First-principles data

| crystal | symmetry | system | functional | heat of formation [eV atom⁻¹] | observed |
|---|---|---|---|---|---|
| KBi2VO6 | P1 | treated as non-magnetic | r2SCAN | -1.81 | - |
| sodium bismuth titanate | Pmc2_1 | - | r2SCAN | -2.65 | - |
| BaNi(O2)2 | Immm | - | r2SCAN+U+rVV10 | -1.14 | - |
| rock salt cobalt(II) oxide | Fm-3m | - | r2SCAN | -1.07 | formation enthalpy = -239.3 kJ/mol (cubic, 298 K) |
| cubic rubidium cadmium fluoride | - | - | r2SCAN | -2.71 | - |
| Y3NiC4 | Immm | - | r2SCAN | -0.33 | - |
| AcRu2Si2 | I4/mmm | - | r2SCAN | -0.89 | - |
| Na3VSe4 | I-43m | - | r2SCAN | -1.08 | - |